Simulation summary

- LiNbO3-type ZnSnO3 (R3c), Ge substituting for Sn, 1 in 8: LC-ωPBE calculated widest gap near the Fermi level 8.502 eV, calculated gap between filled and empty levels 8.502 eV; vs lab value: undoped ZnSnO3 (R3c): band gap = 3.4 eV